DFT results

| Formula | Space group | System | Functional | Remark | Result | measured |
|---|---|---|---|---|---|---|
| triclinic CuWO4 | P-1 | - | r²SCAN | not the ground state | energy of formation -1.79 eV/atom | formation enthalpy -1105 kJ/mol (298 K) |
| PtNi3 | C2/m | (010) surface, 6.5 Å film | HSE | doubtful | work function 4.37 eV | - |
| Sr6RhSb2 | - | (10-10) film, about 8 Å thick (on the ordered crystal's own axes) | r²SCAN | - | work function 2.54 eV | - |
| TaNb₅AsP₅ | P1 | - | GGA-PBEsol | - | calculated gap between filled and empty levels 0.000 eV | - |